{"compound": "Pca2₁ ZrO2 with 6.25% Ca on cation sites, compensated by vacancies on 3.12% of O sites", "system": "(001) film, in-plane biaxial strain +2%, a single quasi-random Zr30Ca2O62 configuration", "method": "r²SCAN+rVV10", "remark": "the polar phase is strongly distorted", "average QTAIM atomic charge of Ca [e]": 1.60, "average QTAIM atomic charge of Zr [e]": 2.69, "average QTAIM atomic charge of O [e]": -1.35}